Computed values

| Crystal | Symmetry | System | experiment | Method | Remark | Result |
|---|---|---|---|---|---|---|
| SrHfGe<sub>2</sub>O<sub>6</sub> | F-43m, No. 216 | lattice parameters set to SrHfPb<sub>2</sub>O<sub>6</sub> values | - | HSE | - | mean nearest-neighbour (NN) spacing 2.207 Å; mean first-shell distance ⟨R⟩ for the Ge site 2.632 Å |
| Ta6CrMo5 | Immm | - | - | r²SCAN | - | density 13.71 g/cm3; mean nearest-neighbour (NN) spacing 2.750 Å; unit cell dimension a 4.518 Å; unit-cell edge length b 6.391 Å; unit-cell parameter c 13.57 Å; ⟨d⟩ from the Cr site to its 8 NNs 2.748 Å |
| TiSTe | Aem2, No. 39 | - | - | r²SCAN | doubtful: it includes the strain energy of another functional's geometry | ΔH<sub>f</sub> -1.2 eV atom⁻¹ |
| Hf3TiN2 | Amm2 | -1% biaxial strain in the (001) plane | - | r²SCAN | - | mean density of states in a window of roughly ±0.2 eV centred on E<sub>F</sub> 0.407 states/eV per atom; strain energy 4.528 meV atom⁻¹; direction-averaged in-plane stress σ<sub>ip</sub> (positive for tension) -4.973 GPa |
| Ni-Co-Al compound Ni<sub>2</sub>Co<sub>4</sub>Al<sub>3</sub> | P-3m1, No. 164 | - | - | HSEsol | - | calculated energy gap 0.0 eV |
| chromium platinum phosphide (CrPt<sub>5</sub>P) | P4/mmm, No. 123 | spins antiparallel between neighbouring (001) planes | - | GGA-PBEsol | - | magnetization M 0.0 μ_B/atom |
| CuCoSnSe4 | Imma | +2% biaxial strain in the (001) plane | - | r²SCAN | - | cell volume per atom 21 Å³ per atom |
| Y-Zn-In compound YZnIn<sub>2</sub> | P4/nmm, No. 129 | - | - | PET-OMAD-S (machine-learned potential) | without LO-TO splitting | highest phonon wavenumber at q = 0 (without LO–TO splitting) 185 cm^-1 |
| Ga<sub>2</sub>Se<sub>3</sub>S<sub>2</sub> | Cm, No. 8 | - | - | GGA-PBEsol | - | calculated energy gap 1.8 eV |
| Ca<sub>3</sub>Fe<sub>2</sub>O<sub>5</sub>Br<sub>2</sub> | I4/mmm, No. 139 | - | - | r²SCAN+D3(BJ) | - | mean density of states in a window of roughly ±0.4 eV centred on E<sub>F</sub> 0.190 states/eV per atom; spin polarisation near the Fermi level -55.51 %; max. atomic spin moment m<sub>s</sub> 3.942 μ_B |
| Ta-W-Mo-Co compound TaWMo<sub>2</sub>Co<sub>12</sub> | P-6m2, No. 187 | biaxially strained by -2% in the (0001) plane | - | r²SCAN | - | out-of-plane strain ε<sub>⊥</sub> for the (0001) orientation 1.675 % |
| Ta<sub>4</sub>TiSSe<sub>9</sub> | R3m, No. 160 | - | - | r²SCAN+rVV10 | - | density 7.633 g/cm3; mean nearest-neighbour (NN) spacing 2.571 Å; unit cell dimension a 3.444 Å; unit-cell parameter c 96.24 Å; ⟨d⟩ from the Ti site to its 6 NNs 2.558 Å |
| Ti2CoCuAl4 | R-3m | -1% biaxial strain in the (11-20) plane | - | GGA-PBEsol | - | cell volume per atom 14 Å³ per atom |
| TlIF<sub>6</sub> | R-3m, No. 166 | - | - | PET-MAD-S 1.6 (machine-learned potential) | - | cell volume per atom 18 Å³ per atom |
| SiSe<sub>2</sub> | Ibam, No. 72 | - | SiSe2 (phase not stated): band gap 2.4 eV | LAK | - | calculated energy gap 2.4 eV |
| Nb3MoCu2Al6 | P3m1 | +1.5% shear strain between [11-20] and [0001] | - | r²SCAN-L | - | mean density of states in a window of roughly ±0.4 eV centred on E<sub>F</sub> 0.337 states/eV per atom |
| V-Ru compound VRu<sub>3</sub> | P6<sub>3</sub>/mmc, No. 194 | - | - | r²SCAN | - | ΔH<sub>f</sub> -0.1 eV atom⁻¹ |
| Cr<sub>2</sub>Se<sub>2</sub>ClI | Pmm2, No. 25 | biaxially strained by +1% in the (001) plane | - | HSE | - | calculated energy gap 1.0 eV |
| CsRbK<sub>2</sub>Sr<sub>4</sub>Bi<sub>4</sub> | I4mm, No. 107 | biaxially strained by +1.6% in the (001) plane | - | GGA-PBEsol | - | calculated energy gap 0.5 eV |
| Ba-Zn-Cd compound BaZnCd<sub>6</sub> | P4/mmm, No. 123 | biaxially strained by +1% in the (110) plane | - | GGA-PBEsol | - | mean density of states in a window of roughly ±0.2 eV centred on E<sub>F</sub> 0.471 states/eV per atom; strain energy 0.910 meV atom⁻¹; direction-averaged in-plane stress σ<sub>ip</sub> (positive for tension) 0.591 GPa |
| CdGeTeO6 | P312 | - | - | GGA-PBEsol | - | bulk modulus B<sub>0</sub> 131 GPa |
| AlSBr | P2<sub>1</sub>/m, No. 11 | - | - | DD-RSH-CAM | - | calculated energy gap 5.2 eV |
| SnV<sub>2</sub>S<sub>5</sub>Te | P3m1, No. 156 | biaxially strained by +0.5% in the (0001) plane | - | DFT-LDA | - | magnetization M 0.1 μ_B/atom |
| Fe-Ga compound Fe<sub>5</sub>Ga | Cmmm, No. 65 | - | - | GGA-PBEsol | - | magnetization M 1.8 μ_B/atom |